Computed values

According to HSE06-D3(BJ)//r²SCAN+rVV10, the ligand transfer O* + WOF4 → O-WOF3* + F*, which hands F to a top Hf atom (originally bonded to 6 O) on bare monoclinic HfO2(-111) (1.31 nm² cell) (remark: not checked against measurements; a higher saddle may lie on the way; the saddle covers only part of the step; the saddle may be that of another motion) has a ΔE‡ relative to the adsorbed state of 0.49 eV, an apparent activation barrier relative to the separated reactants of -2.84 eV and a reverse activation energy of 0.17 eV.
According to HSE06, a Rh_Zn center in ZnO (zinc oxide) (charge +2, spin 1/2, about Cs symmetry, nucleus: O with 3 Zn at 2.02 to 2.03 Å and 1 Rh at 2.05 Å, 2.05 Å from the atom with the most spin) has an oxygen-17 hyperfine interaction tensor eigenvalue closest to zero of -0.85 MHz, an intermediate-magnitude principal value of the ¹⁷O hyperfine tensor of 2.56 MHz, a largest-magnitude principal value of the ¹⁷O hyperfine tensor of -5.00 MHz and a core-polarisation term of the isotropic ¹⁷O HFCC of 0.01 MHz.
According to HSE06 on r²SCAN geometries, an O atom (bonded to 1 In, 1 Ga and 2 Zn; 3.73 Å from the defect) at an O vacancy holding one H (charge +1; as H on metal; the missing O was bonded to 1 In, 2 Ga and 1 Zn; nearest metals Ga at 1.8 Å, Zn at 2.2 Å, In at 2.4 Å, Ga at 3.1 Å and Zn at 3.5 Å) in amorphous mixed oxide of indium, gallium and zinc in the atomic proportions 2:3:1 (remark: such values missed their lab check; a learned potential made the glass; includes a lasting rearrangement of the glass) has a ¹⁷O quadrupolar coupling constant C_Q of -0.64 MHz.
At the RPBE level, Cu6Sn5 (space group C2/c, #15) (η′-phase structure, axes b < c < a, β = 98°, in shear on (110) along [-110], other stresses relaxed) (remark: the same calculation in r2SCAN missed its lab check; earlier instabilities weren't tested) shows an ideal shear strength (first maximum of the true stress) of 4.57 GPa.
According to rev-vdW-DF2, SiHCl2 adsorbed on Ni/Si-terminated NiSi(111) precovered with 1.9 dmap per nm² (1.54 nm² cell, dmap: 1-dimethylamino-2-propoxide) (remark: this method missed its lab check on clean surfaces; the layer has a lower arrangement that the search missed) has an energy of formation from HCl(g), SiH4(g) and H2(g) of -2.79 eV.
At the HSE06-D3(BJ)//r²SCAN+rVV10 level, the reaction Al(dmae)* + 2 F* → AlF2(dmae)(g) (dmae = 2-dimethylaminoethoxide) at the added Al atom (originally bonded to 5 F) on AlF3/α-AlF3(01-12) with one AlF3 unit added (1.92 nm² slab cell) (remark: not checked against measurements) shows an energy required for desorption of the etch product of 3.26 eV.
According to HSE06, a single I atom adsorbed on a suspended 2H-MoSe2 monolayer (remark: such sites, shapes and spins missed their lab check) has a total magnetic moment (spin only) in charge state +1 of 0.0 μ_B, a shortest I–Se bond length, charge state +1 of 2.53 angstrom, a height of the I atom above the outermost atomic plane (q = +1) of 2.40 angstrom, a Q_B(I) at q = +1 of 0.09 e, a total magnetic moment (spin only) in charge state 0 of 1 μ_B and a shortest I–Se bond length, charge state 0 of 2.97 angstrom.
At the RPBE level, W occupying Si sites at the (211) twin boundary of C11b MoSi2 (one impurity atom per 0.85 nm²) (remark: not checked against measurements) shows a segregation energy at the most stable site, relative to a substitutional site in bulk MoSi2 (negative = favorable segregation) of -2.71 eV.
At the r²SCAN+rVV10 level, the reaction O-BH2* + NH3 → O-BH(NH2)* + H2 (co-reactant's ligand exchange; following O-H* + BH3 → O-BH2* + H2; the grafted B is bonded to one O of the surface) on α-cristobalite SiO2(101) with 4.9 single silanols per nm² (1.63 nm² cell) shows a TS bond length of the new B-N bond of 1.55 angstrom, a TS bond length of the new H-O bond of 1.53 angstrom, a hydrogen-hydrogen distance at the transition state for the bond the reaction forms of 0.82 angstrom, a saddle-point distance R(N···H) of the bond broken in the reaction of 1.09 angstrom, a saddle-point distance R(O···H) of the bond broken in the reaction of 1.62 angstrom and a saddle-point distance R(B···H) of the bond broken in the reaction of 1.57 angstrom.
According to LAK on r²SCAN+rVV10 geometries, Sb-doped 2H-MoSe2 (P63/mmc) with 2.08% of Se sites substituted (6.7×10²⁰ cm⁻³) (layered bulk, neutral dopants in a periodic supercell, undoped r2SCAN+rVV10 lattice parameters, without SOC) (remark: the same calculation in HSE06 missed its lab check) has a calculated E_g(charged) − E_g(neutral) for the undoped host with as many holes in jellium of 0.002 eV.
At the LAK on r²SCAN geometries level, an H atom (neighbours Ga at 1.58 Å (which has 3 O), Zn at 2.10 Å (4 O); nearest O at 2.49 and 2.60 Å) at interstitial H (charge -1; as H on metal; nearest metals Ga at 1.6 Å, Zn at 2.1 Å, Zn at 2.8 Å, Ga at 2.9 Å and Zn at 3.5 Å) in amorphous Ga-Zn-O with Ga:Zn = 2:1 (remark: such values missed their lab check, which had only other elements; a learned potential made the glass; usually not the lowest form at this charge; includes a lasting rearrangement of the glass) shows a ²H C_Q of 0.071 MHz and an asymmetry η_Q of the quadrupole coupling tensor of 0.15.
According to r²SCAN+rVV10, a single Ta atom adsorbed on a suspended 2H-WS2 monolayer (remark: such values missed their lab check) has a (+/2+) thermodynamic transition level above the valence band edge of -0.67 eV, a (+/2+) thermodynamic transition level below the conduction band edge of 2.64 eV and an ε(+2/+1) − E_vac of -6.62 eV.
At the r2SCAN level, S on Ge's site next to interstitial H in diamond-cubic Ge (space group Fd-3m) (at the measured lattice, charge +1, C3v symmetry) (remark: the cell may be too small) shows a defect bond length d_H-Ge from a single-k-point calculation in the 64-site supercell of 1.522 angstrom, a defect bond length d_S-H from a single-k-point calculation in the 64-site supercell of 2.143 angstrom and a net integrated spin magnetization of 0 μ_B.
According to r²SCAN+rVV10//rev-vdW-DF2, CH3OH* → CH2OH* + H* on Ir(111) already carrying 9.7 × 10¹⁴ O adatoms/cm² (slab cell with a surface area of 1.03 nm²) (remark: the same calculation in rev-vdW-DF2 missed its lab check on clean surfaces' barriers; the barrier may be too high, as the path starts above the reactants' lowest state; the layer rearranges into a higher form than its reference, and a lower one may exist; the search may have missed a lower arrangement of the layer) has a transition-state energy relative to the gas-phase reactant of 0.55 eV and a change in apparent activation energy relative to the clean surface, both measured from the gas phase of 0.70 eV.
According to rev-vdW-DF2, Co(iPr-dad)2 adsorbed on Si-terminated CoSi2(111) precovered with 6.1 Co per nm² (1.49 nm² cell, iPr-dad: 1,4-diisopropyl-1,4-diazabutadiene) has a minimum bond length from adsorbed-species cobalt to surface silicon of 2.41 angstrom, a d_min(Co_ads-Co_surf) of 2.52 angstrom, a minimum bond length from adsorbed-species nitrogen to surface cobalt of 1.93 angstrom, a minimum bond length from adsorbed-species carbon to surface cobalt of 1.97 angstrom, a largest C-C bond length inside the adsorbate of 1.53 angstrom and a longest C-N bond length in the adsorbate of 1.49 angstrom.
At the HSE06 on r²SCAN geometries level, a Ga atom (bonded to 5 O; 2.59 Å from the defect) at interstitial H (charge +1; as a hydroxyl; nearest metals Ga at 2.5 Å, In at 2.6 Å, Ga at 2.6 Å, In at 2.6 Å and Ga at 2.7 Å) in amorphous In-Ga-O with In:Ga = 1:5 (remark: such values missed their lab check; a learned potential made the glass) shows a ⁷¹Ga quadrupole coupling constant (C_Q) of 9.7 MHz.
At the HISS level, an O_i center in C-type yttrium oxide (total spin moment of 0 μB in the 0 charge state and 1 μB in the -1 charge state, with a metastable structure in the 0 charge state) (remark: a lower electronic state was found; one charge is never the lowest (negative U); such values missed their lab check) shows a reorganization energy in charge state 0, from the optimized geometry of charge state -1 of 3.60 eV.
According to rev-vdW-DF2//r²SCAN+rVV10, the reaction Ga(C2H5)3(g) → Ga(C2H5)2* + C2H5* (dissociative adsorption) at the two atoms of one dimer (bare As and bare As) on bare AlAs(001)-c(4×4) (β structure) (middle dimer in its block, cell area 1.28 nm²) (remark: not checked against measurements; other bonds change too) has a reaction energy from separated reactants to product of -0.09 eV.
At the harmonic transition-state theory on rev-vdW-DF2 level, the reaction SiHCl3* → SiHCl2* + Cl* on Ni-terminated δ-Ni2Si(100) (axes b < a < c) precovered with 5.7 CO per nm² (slab cell with a surface area of 1.05 nm²) (remark: this method missed its lab check on clean surfaces' barriers; the layer rearranges into a higher form than its reference, and a lower one may exist; the saddle has no imaginary mode on a rigid slab; the barrier may be too low, as DFT didn't follow the whole path) shows a log10 of the reverse rate constant in s⁻¹ at 300 °C, per site at unit coverages of 2.1.
According to HSE06 on r²SCAN geometries, Zn2SnO4 (P4122) with Ge on 12.5% of the Zn sites (3.1×10²¹ cm⁻³) (periodic array of neutral dopants, site beside 4 O, at the undoped r2SCAN lattice, site symmetry 2, no spin-orbit coupling) (remark: not checked against measurements; another form is close in energy, and other methods may prefer it; one dopant per cell can't show mixed charge states) has a number of free charge carriers in the host bands per impurity atom of 0.00.
According to r²SCAN+rVV10, a short-circuited TiN(001)/PbZr0.5Ti0.5O3(001)/TiN(001) heterostructure with PbZr0.5Ti0.5O3 in the tetragonal P4mm phase (16 cation planes thick, ending in (Zr,Ti)O2 below and PbO above, ordered alloy, rock-salt TiN strained to fit the film, abrupt single-domain model, polarized toward the top interface, at the interface that the polarization points away from) (remark: not checked against measurements; the electrode is strained by up to 5.5%) has a number of contacts from film Ti to electrode N, normalized by interface area of 3.1 per nm², a minimum distance between Ti in the film and N in the electrode of 2.42 angstrom, a mean interfacial bond length between film Ti and electrode N of 2.42 angstrom, an areal density of Ti(film)–Ti(electrode) contacts of 12.6 per nm², a shortest contact length between film Ti and electrode Ti atoms of 3.12 angstrom and an average Ti(film)–Ti(electrode) contact distance of 3.12 angstrom.
According to one-shot HSE06 on r²SCAN+rVV10 orbitals and geometries, a free-standing Hf0.5Zr0.5O2 slab (parent phase: polar orthorhombic Pca21, orientation: (011), cation layers: 16) (P_s along c, interleaved Hf and Zr atomic layers, nothing adsorbed) (remark: not checked against measurements) has a parent-crystal ΔE vs. bulk monoclinic (P21/c) of 66.1 meV per cation.
According to r²SCAN on HSE06 geometries, a V_P-Mg_In pair in InP (indium phosphide) (charge +1, spin 1/2, about C3v symmetry, nucleus: Mg with 3 P at 2.46 Å, part of the defect, 4.65 Å from the atom with the most spin) (remark: this charge is never the stable one; the isotropic part lacks core polarization) has a ²⁵Mg isotropic hyperfine coupling constant of 0.30 MHz and an anisotropic ²⁵Mg hyperfine coupling constant b (A∥ = a + 2b) of -0.26 MHz.
At the HSE06 on r²SCAN geometries level, an In atom (bonded to 6 O; 3.24 Å from the defect) at an O vacancy holding one H (charge +1; as H on metal; the missing O was bonded to 1 In and 2 Zn; nearest metals Zn at 1.8 Å, Zn at 1.9 Å, In at 2.0 Å, In at 3.2 Å and In at 3.7 Å) in amorphous In-Zn-O with In:Zn = 5:1 (remark: such values missed their lab check, which had only other elements; a learned potential made the glass) shows a ¹¹⁵In quadrupolar coupling constant C_Q of -227 MHz.
According to r²SCAN+rVV10, calcium and titanium co-doped Al0.67Sc0.33N, rocksalt phase, at 8.33% and 8.33% of the cation sites, respectively (fully relaxed Al24Sc16Ti4Ca4N48 supercell, one special quasi-random structure) has a mean Bader net atomic charge on aluminum of 2.51 e, a mean Bader net atomic charge on scandium of 1.89 e, a mean Bader net atomic charge on calcium of 1.38 e, a mean Bader net atomic charge on titanium of 2.07 e and a mean Bader net atomic charge on nitrogen of -2.17 e.
According to r²SCAN ΔSCF on HSE06 geometries, an N atom (bonded to 3 Si at 1.74 to 1.79 Å; 2.7 Å from the defect's centre; 0.4 Å into the Si from the interface) at an N vacancy with added 2 F (charge 0; spin moment 1 μB; at the interface) in a stack of Si3N4-on-silicon system with (001) substrate orientation (remark: atoms' shifts narrowly missed their lab check; one small model of the interface; the mean of any spin-split line) has a N 1s CLS vs. the same atom with the defect absent of 0.01 eV.
At the PW6B95-D3(BJ)//ωB97X-D3(BJ) level, the gas-phase abstraction Pt(MeCp)(CH3)3 + O → Pt(MeCp)(CH2)(CH3)2 + OH (remark: the same calculation in ωB97M-V missed its lab check on transition metals' reaction enthalpies) shows an enthalpy change from reactants to products at 298 K of -12.7 kJ mol⁻¹.
According to HSE06 on r²SCAN geometries, a Zn atom (with a share of the trapped electrons; neighbours O at 1.98, 2.00 and 2.01 Å; nearest metal In at 2.58 Å; 1.82 Å from the defect) at an O vacancy (charge 0; the missing O was bonded to 2 In and 2 Zn; nearest metals In at 1.8 Å, Zn at 1.8 Å, Zn at 2.5 Å, In at 2.7 Å and Zn at 3.1 Å) in amorphous In-Zn oxide (In:Zn = 1:2) (remark: such values missed their lab check; a learned potential made the glass) has a ⁶⁷Zn C_Q of -12.1 MHz and an asymmetry η_Q of the quadrupole coupling tensor of 0.84.
According to HSE06, a Ru_Zr center in monoclinic zirconia (space group P21/c, #14) (charge -1, spin 1/2, about C1 symmetry, nucleus: O with 3 Zr at 2.14 to 2.26 Å and 1 Ru at 2.16 Å, 2.16 Å from the atom with the most spin) has a ¹⁷O Fermi contact term of -9.45 MHz, a ¹⁷O dipolar hyperfine coupling T (A∥ = a_iso + 2T) of -3.99 MHz, an oxygen-17 quadrupole coupling constant (QCC) of -2.21 MHz, an asymmetry of the EFG tensor of 0.34, a Voronoi spin population of the atom of 0.020 electrons and an atomic s spin population ρ_s (PAW sphere) of 0.001 electrons.
According to PW6B95-D3(BJ)//ωB97X-D3(BJ), the reactant complex of the gas-phase abstraction Ir(Me-amd)(CO)2 + O → Ir(CH3NC(CH3)NCH2)(CO)2 + OH (triplet; Me-amd: N,N'-dimethylacetamidinate) (remark: not checked against measurements) has a H(298 K) − ΣH(free reactants, 298 K) of -108.9 kJ mol⁻¹.
At the DD-PBE0 on HSE06 geometries level, an As_O center in cubic indium oxide (charge +2, spin 1/2, about C1 symmetry, nucleus: In with 6 O at 2.10 to 2.24 Å, 3.27 Å from the atom with the most spin) (remark: this charge is never the stable one) shows an indium-115 quadrupole coupling constant eQV_zz/h of 174 MHz and a Voronoi spin population of the atom of 0.002 electrons.
At the HSE06 on r²SCAN+rVV10 geometries level, polar orthorhombic ZrO2 (space group Pca2_1) with 6.25% of the cations replaced by Sc and 3.12% by W (σ = 0, Zr29Sc2WO64 SQS (one configuration), lowest path found for P reversal of 32 f.u., no constraint on the path) (remark: not checked against measurements) shows a switching barrier E_b of 26.7 meV per formula unit.